Simulation summary

[PET-MAD-S 1.6 (machine-learned potential)] ordered Ge₂.₅Si₀.₅N₄ in F-43m, +3% biaxial strain in the (111) plane: energy relative to the unstrained cell = 31.86 meV/atom, mean in-plane stress, positive in tension = 16.70 GPa
[DFT (PBEsol)] Sr₂HfSnO₆ in I4/m, -3% biaxial strain in the (001) plane: energy relative to the unstrained cell = 24.19 meV/atom, mean in-plane stress, positive in tension = -9.793 GPa